Calculated properties

compound; symmetry; functional; result
Ca1 Cs1 F6 Ti1; C2/m; r²SCAN+U; "Bader volume averaged over Cs sites 41.6 Å^3; Bader volume averaged over Ca sites 11.7 Å^3; Bader volume averaged over Ti sites 7.9 Å^3; Bader volume averaged over F sites 17.1 Å^3"
Ba2InGa; Amm2; DFT-r2SCAN; "Bader volume averaged over Ba sites 34.1 Å^3; Bader volume averaged over In sites 43.9 Å^3; Bader volume averaged over Ga sites 38.6 Å^3"
Li2 Mo2 Np1 O10; P-1; r²SCAN+U; net magnetic moment μ 0.07 μ_B/atom
C1 Nb1 Ta1; Pnma; DFT-r2SCAN; "ε1 at 633 nm 5.0; imaginary part of the relative permittivity at 633 nm 23"
Ga1 Zr5; P-62m; DFT-r2SCAN; "lightness (L*) 82; a* 0.00; yellowness (b*) 4; chroma (C*ab) 4"
Al1 Sc2 Zn16; R3m; DFT-r2SCAN; "ħω_p (intraband, unscreened) 4.19 eV; smallest eigenvalue of the unscreened plasma frequency tensor 4.03 eV; lowest plasmon energy 12.88 eV; solar absorptivity of the opaque material 36 %; visible transmittance T_vis at a film thickness of 10 nm 13 %; hyperbolic bandwidth 0.00 eV"
C12H12Cl2N2Zn; P21/m; r²SCAN+rVV10; "N-site Vzz -6.05 ×10²¹ V/m²; η of the EFG at N 0.13; magnitude of e²qQ/h at the N site 2.99 MHz; highest pure quadrupole resonance frequency of nitrogen 2.34 MHz; Zn-site Vzz 4.44 ×10²¹ V/m²; η of the EFG at Zn 0.51"
F4 O1 Rb1 V1; P21/c; DFT-r2SCAN; V/N 15.6 Å³ per atom